Simulation summary

CaAg4Au (F-43m); DFT (r2SCAN); ε′(633 nm): -13; imaginary relative permittivity (2nk) at 633 nm: 10
Ba2Au4ZnIn3 intermetallic (P-4m2); DFT (r2SCAN); ε′(633 nm): -13; imaginary relative permittivity (2nk) at 633 nm: 19
Rh2ZnSn (Fm-3m); DFT (r2SCAN); ε′(633 nm): 3.6; imaginary relative permittivity (2nk) at 633 nm: 16
Ru5Ir intermetallic (P-62m); DFT (r2SCAN); ε′(633 nm): 9.1; imaginary relative permittivity (2nk) at 633 nm: 55
Ti6Be23 intermetallic (Fm-3m); DFT (r2SCAN); ε′(633 nm): 2.0; imaginary relative permittivity (2nk) at 633 nm: 24
Mg17Ga12 intermetallic (I-43m); DFT (r2SCAN); ε′(633 nm): -35; imaginary relative permittivity (2nk) at 633 nm: 30
Y3Ni4In4 (Immm); DFT (r2SCAN); ε′(633 nm): -2.4; imaginary relative permittivity (2nk) at 633 nm: 18
Sc12Ni5Al intermetallic (Immm); DFT (r2SCAN); ε′(633 nm): -3.3; imaginary relative permittivity (2nk) at 633 nm: 18